Q: What does HSE06+D3(BJ)//r2SCAN+rVV10 give for a single Cu adatom on Si(111), with one H on each top Si atom (remark: the same calculation in r2SCAN+rVV10 missed its lab check on metal adatoms; the adatom is metastable, as it's lower once it enters or rearranges the surface; the program warned about an electronic state)?
A: The adsorption energy from the free atom (negative if bound) is -1.055 eV.

Task: estimate the r2SCAN result for an O atom (neighbours Ga at 1.93 Å (which has 4 O), Zn at 1.98 Å (4 O), Zn at 2.12 Å (5 O), Ga at 2.18 Å (5 O); H at 2.29 Å; 2.29 Å from the defect) at interstitial H (charge 0; as H on metal; nearest metals Zn at 1.7 Å, Ga at 1.9 Å, Ga at 2.7 Å, Zn at 2.9 Å and Ga at 2.9 Å) in amorphous gallium zinc oxide with an atomic Ga:Zn ratio of 1:2 (remark: a learned potential made the glass; the structure isn't a minimum in HSE06; this form is never the stable one in HSE06).
Answer: isotropic ¹⁷O hyperfine coupling -47.0 MHz, principal ¹⁷O hyperfine value (smallest in size) -13.0 MHz, principal ¹⁷O hyperfine value (middle in size) -13.0 MHz and principal ¹⁷O hyperfine value (largest in size) -115 MHz

Task: estimate the HSE06 on r2SCAN+rVV10 geometries result for Hf$_{0.5}$Zr$_{0.5}$O$_{2}$ in the tetragonal P42/nmc structure with In replacing 18.8% of the cations, charge-balanced by vacancies on 4.69% of the O sites (cell and ions relaxed to zero stress, single Hf$_{13}$Zr$_{13}$In$_{6}$O$_{61}$ SQS cell) (remark: not checked against measurements; the polar phase is strongly distorted; a more distorted form of the stress-free polar phase is lower; the tetragonal cell is distorted, and is tetragonal only on average; nearer to cubic than to tetragonal).
Answer: highest filled level relative to the polar Pca21 phase's (aligned at the anions) -0.08 eV and lowest empty level relative to the polar Pca21 phase's (aligned at the anions) -0.09 eV

Task: estimate the rev-vdW-DF2 result for CH$_{3}$N on Al/Sc-terminated Al$_{3}$Sc(111).
Answer: net Bader charge on the adsorbate -1.55 e, work function change on adsorption (one adsorbate per 1.16 nm²) -0.30 eV and highest harmonic wavenumber of the adsorbate 2984 cm-1

Q: What does r2SCAN+rVV10 give for the reaction NH2* + Si(nBu)(OH)3 → C4H11O3Si* + NH3 (Si(nBu)(OH)3 = butyltrihydroxysilane) on amorphous Si$_{3}$N$_{4}$ film surface with NH$_{2}$ and NH site densities of 4.3 and 4.3 nm⁻², respectively (slab cell with a surface area of 1.16 nm²) (remark: its edge-sharing tetrahedra may be unusually reactive; one patch of a glass that a learned potential made; the slab has a lower form)?
A: The length of the new Si-O bond in the product is 1.64 Å.

Task: estimate the r2SCAN result for an O atom (bonded to 1 In, 1 Ga and 1 Zn; 3.03 Å from the defect) at an O vacancy holding one H (charge -1; as H on metal; the missing O was bonded to 3 In and 1 Zn; nearest metals In at 2.2 Å, In at 2.2 Å, Zn at 2.3 Å, In at 2.3 Å and Ga at 3.2 Å) in In-Ga-Zn oxide (amorphous, 4:2:3 metal atomic ratio) (remark: such values missed their lab check; a learned potential made the glass; it may ionize in a larger cell; metals trap two of the electrons, and in HSE06 such forms are almost never as stable as charge +1).
Answer: quadrupole coupling C_Q of ¹⁷O 4.82 MHz and field-gradient asymmetry η 0.65

Task: estimate the RPBE at r2SCAN's lattice result for C on Si's site next to interstitial O in 4H-SiC (P63mc) (4H polytype, charge 0, C1 symmetry, local vibrational mode: the highest of 6, an asymmetric C-O-Si stretch).
Answer: harmonic wavenumber 1200 cm-1

Q: What does LDA give for wurtzite AlN alloyed with Y at 8.33% of the cation sites ((0001) thin film under -3% biaxial strain, one quasirandom Al$_{44}$Y$_{4}$N$_{48}$ supercell, monodomain state) (remark: not checked against measurements)?
A: The elastic constant C11 is 386 GPa, the elastic constant C12 is 178 GPa, the elastic constant C13 is 132 GPa, the elastic constant C33 is 390 GPa and the elastic constant C44 is 85 GPa.

Q: What does optB86b-vdW give for an antiparallel bilayer of PtSe2 on GaSe sliding from AbbA BaC to AbbA CbA stacking (site order bottom to top, uppercase = anion, coherently strained layers) (remark: not checked against measurements; sensitive to the choice of valence shells)?
A: The interlayer binding energy (in AbbA CbA stacking) is 20.58 meV/Å², the sliding barrier (out of AbbA CbA stacking) is 22.08 meV per unit cell, the sliding barrier per area (out of AbbA CbA stacking) is 1.821 meV/Å², the sliding barrier (out of AbbA BaC stacking) is 13.85 meV per unit cell and the peak interlayer shear stress (out of AbbA CbA stacking) is 429 MPa.

Q: What does rev-vdW-DF2 give for the band of the wag of CH2 bonded to C and N (mixed with the umbrella of CH3 bonded to C; 3 modes per cell) at the reacting site after the step O-H* + Hf(NEtMe)4 → O-Hf(NEtMe)3* + HNEtMe on Ge(100)-(2×1), with one OH and one H on each dimer, and every OH on the same side of the row (1.3 nm² cell) (remark: the product may have lower forms)?
A: The harmonic wavenumber (intensity-weighted mean) is 1335 cm-1.

Task: estimate the harmonic transition-state theory on optB88-vdW//rev-vdW-DF2 result for P-P bond scission in adsorbed P2 to give 2 P* on Mo(110) (remark: the same calculation in rev-vdW-DF2 missed its lab check on barriers; no saddle was found on the path).
Answer: log10 of the backward rate constant in s⁻¹ (300 °C, per site at unit coverages) 1.2

Q: What does r2SCAN ΔSCF on r2SCAN+rVV10 geometries give for a surface O atom (bonded to Si, and to B of the adsorbate; 0.3 Å below the adsorbate-free surface's top heavy atom) beside the adsorbed product of the step B-O-H* + Hf(NMe2)4 → B-O-Hf(NMe2)3* + HNMe2 (earlier: BCl3 binds at O-H and loses Cl as HCl, then H2O replaces the grafted group's Cl with OH, releasing HCl (twice)) on α-cristobalite SiO$_{2}$(101) with 4.9 Q³ silanols/nm² (adsorbate coverage of 0.61 per nm²) (remark: its lab check passed, but had no case like this; the product may have lower forms)?
A: The core-level O 1s binding energy (from the vacuum level of the adsorbate-free surface, calibrated to one measured line) is 537.92 eV, the core-level O 1s binding-energy shift (relative to the substrate's own line) is -0.06 eV, the initial-state part of the O 1s shift (relative to the substrate's own line) is -0.09 eV and the final-state (screening) part of the O 1s shift (relative to the substrate's own line) is 0.03 eV.